Computed values

Compound & Symmetry & Case & Functional & Remark & Result \\
\hline
amorphous InGaZnO4 with 6.9 OH per nm² & - & etch step *Ga + *OH + HF(g) + NH3(g) → *Ga-F + H2O(g) + NH3(g) (HF turning OH into H2O, with NH3 as the proton's relay, with its F going to Ga), 1.16 nm² cell & rev-vdW-DF2//r²SCAN+rVV10 & not checked against measurements; one patch of a glass that a learned potential made; the product is barely a minimum; the surface is metastable, as it has a lower form & ΔE_rxn (separated reactants → adsorbed products, before desorption) -1.56 eV; desorption energy of the two gaseous products together 1.20 eV \\
amorphous In-Zn-O with In:Zn = 1:1 & - & In atom (neighbours O at 2.06, 2.14, 2.15, 2.22 and 2.24 Å; nearest metal Zn at 2.90 Å; 3.84 Å from the defect) at interstitial H (charge 0; as H on metal; nearest metals Zn at 1.8 Å, Zn at 1.8 Å, Zn at 2.9 Å, Zn at 3.1 Å and In at 3.6 Å) & HSE06 on r²SCAN geometries & a learned potential made the glass; this method's Ga and In couplings were 30 to 70% too small in two measured radicals; the isotropic part lacks core polarization; this form is never the stable one in HSE06 & ¹¹⁵In isotropic hyperfine coupling constant -72.4 MHz; ¹¹⁵In hyperfine interaction along the principal axis of weakest coupling -70.4 MHz; middle eigenvalue of the In-115 hyperfine matrix (ordered by magnitude) -72.7 MHz; largest-magnitude principal value of the ¹¹⁵In hyperfine tensor -73.9 MHz \\
Al impurity at the (11-23) symmetric tilt boundary with [1-100] tilt axis in hexagonal close-packed Ru & - & most stable site, one solute atom per 0.83 nm² & DFT (r2SCAN) & - & shortest Al–Ru interatomic distance involving the solute 2.65 Å; net Bader charge of the Al solute 1.85 e; atomic volume of the Al solute (Voronoi) 15.6 Å3 \\
cubic diamond (C) & - & Mg on a lattice site (Mg_C), charge -2 & DFT (r2SCAN) & - & separation between the magnesium atom and each of its 4 nearest carbon atoms 1.83 Å; Mg–C stretching force constant for the 4 nearest C neighbors 24.8 eV/Å² \\
HCl/GaN(10-10) (9.1 molecules nm⁻² adsorbed on the clean surface) & - & reaction HCl(g) → HCl(surface, split or whole), 0.99 nm² cell & (RPA+rSE)@PBEsol//r²SCAN+rVV10 & not checked against measurements; a rebuilt layer, which a real surface needn't reach & mean reaction energy between zero coverage and this coverage -2.07 eV \\
vapor-phase elimination of atomic Cl from WHCl2 to give WHCl & - & - & B2GP-PLYP-D3(BJ)//ωB97X-D3(BJ) & not checked against measurements & ΔE_diss(0 K) 4.57 eV \\
amorphous SiO2 with a methylated surface, used as a model of SiOCH, having 2.8 Si-CH3 and 1.4 OH per square nanometer & - & bis(ethylcyclopentadienyl)ruthenium adsorbed on a full inhibitor layer of (tert-butyl)(dimethylamino)dimethylsilane (bound by SiMe2(tBu)(NMe2) + H* → SiC6H15* + C2H7N; 0.7 per nm²), 1.45 nm² cell & HSE06-D3(BJ)//r²SCAN+rVV10 & not checked against measurements; one patch of a glass that a learned potential made; the slab may have a lower form & molecular E_ads, negative for exothermic adsorption -0.92 eV \\
Si0.5Ge0.5(100)-(2×1) slab with every dimer atom bonded to a single H & - & etch step (*Si)GeF3 + HF(g) → *SiH + GeF4(g) (HF breaking the last Ge-Si back bond; once the site has reacted with 2 HF), at a site where one Ge atom starts bonded to F at 1.72, F at 1.74, F at 1.74, Si at 2.39 Å, 1.22 nm² cell & RPBE//r²SCAN+rVV10 & r2SCAN+rVV10 missed its lab check on barriers; a lower path may exist; one random arrangement of the alloy & forward activation barrier starting from the adsorbed reactant 2.06 eV; transition state energy with respect to the separated reactants 1.97 eV; reverse activation barrier relative to the adsorbed products 1.92 eV \\
clean W(110) surface & - & Si atom (in SiH; bonded to H, and to 3 W of the surface) of reacted SiH4 (split into SiH3 (on W) and H (on W)), coverage 0.88 per nm² & RPBE ΔSCF on r²SCAN+rVV10 geometries & its lab check passed, but had no case like this; other products may be lower & Si 2p3/2 core-electron binding energy (CEBE) from EF on a scale anchored to one measured line 99.78 eV \\
monoclinic ZrO2 & P21/c & Ge on Zr's site, with the pure elements as reservoirs & rev-vdW-DF2 with HSE06 band edges & not checked against measurements & E_form (EF at midgap) 6.75 eV; stable charge state q at midgap EF 0.00 e \\
elementary step CH2CCHCCH2* + * → CH2CCHCCH* + H* on RuAl(100) with Al termination & - & - & r²SCAN+rVV10//rev-vdW-DF2 & the same calculation in rev-vdW-DF2 missed its lab check & intrinsic activation energy of the surface step, from the adsorbed reactant 0.82 eV \\
first transition state in the aqueous cleavage of the Si-O bond of Si(OSiH3)2(OH)-OSiH3 (a cluster model of SiO2) by NH2OH (by its O) & - & 3 further explicit waters, etchant at 1 mol/L, associative path; at this point: Si-O forms & B3LYP-D4/C-PCM & - & Si–O(leaving group) distance 1.636 Å; abs(ν_imag) 86 cm⁻¹; bond-forming Si–O distance 2.320 Å; entering group–reaction centre–leaving group angle 79 degrees \\